First-principles data

- cubic AlAs in F$\bar{4}$3m, PKA on the As sublattice, PKA coordinated by 4 Al, 144-atom supercell, 0 K, recoil direction [1 0.08 0.09], 55° from the direction to a bonded neighbor, impact parameter 1.5 Å with the Al atom 4.5 Å ahead, single trajectory, PKA energy 14.3 eV: RPBE on r2SCAN geometries (remark: not checked against measurements) highest potential energy of any trajectory frame, referenced to the ideal crystal 10.68 eV